We ran harmonic transition-state theory on rev-vdW-DF2 on the reaction Ru(EtCp)(dmpd)* + O* → Ru(CH3C(CH)CHC(CH2)CH3)(EtCp)* + OH* on Ru(0001) precovered with 7.5 O per nm² (1.59 nm² cell, dmpd: 2,4-dimethylpentadienyl) (remark: this method missed its lab check on clean surfaces' barriers; may be too fast, as any rise to the separated fragments isn't counted) and found that its log10 of the forward rate constant in s⁻¹ (200 °C, per site at unit coverages) is 6.8, its log10 of the forward rate constant in s⁻¹ (300 °C, per site at unit coverages) is 7.9 and its log10 of the forward rate constant in s⁻¹ (400 °C, per site at unit coverages) is 8.8.
We ran harmonic transition-state theory on optB88-vdW//rev-vdW-DF2 on the dissociation of adsorbed SiBr2(CH3)2 into adsorbed SiBr(CH3)2 and Br on Mo(110) (remark: the same calculation in rev-vdW-DF2 missed its lab check on barriers; the barrier may be too low, as DFT didn't follow the whole path) and found that its log10 of the forward rate constant in s⁻¹ (200 °C) is 10.6, its log10 of the forward rate constant in s⁻¹ (300 °C) is 10.9, its log10 of the forward rate constant in s⁻¹ (400 °C) is 11.2, its log10 of the backward rate constant in s⁻¹ (300 °C, per site at unit coverages) is 8.2 and its log10 of the reaction probability per collision from the gas (300 °C) is 0.0.